First-principles data

Crystal  Symmetry  System  Method  Remark  Result
KRbSb2Zn2  P-3m1, No. 164  -  LDA (VWN)  -  theoretical smallest direct gap 0.262 eV
ordered Cd0.25Hg0.75Te  R3m, No. 160  -  DFT-PBEsol  without LO-TO splitting  highest Γ-point phonon frequency 147 cm⁻¹
Br4KPdRb  Pmmm, No. 47  -  DFT-r2SCAN  -  theoretical smallest direct gap 1.497 eV
As2Na4Zn  R-3m, No. 166  (0001) plane strained biaxially by -2.4%, remaining dimensions unchanged  PET-MAD-S 1.6 (machine-learned potential)  -  strain energy per atom 5.315 meV/atom; average in-plane stress (σxx + σyy)/2 (tensile > 0) -1.431 GPa
Sc3Y2N5  Immm  -  PET-OMAD-S (machine-learned potential)  without LO-TO splitting  highest Γ-point phonon frequency 624 cm⁻¹
GaNSc2Zr  P4/mmm, No. 123  -  MACE-MPA-0 (machine-learned potential)  -  lowest Γ-point phonon frequency excluding acoustic modes (imaginary reported as negative) 118.4 cm⁻¹
NbPt2  Immm, No. 71  -  DFT-HSE06  -  lowest Γ-point phonon frequency excluding acoustic modes (imaginary reported as negative) 107.9 cm⁻¹
CrGaMn2  Fm-3m, No. 225  (001) plane strained biaxially by +2.4%, remaining dimensions unchanged  DFT-r2SCAN  -  theoretical band gap 0.00 eV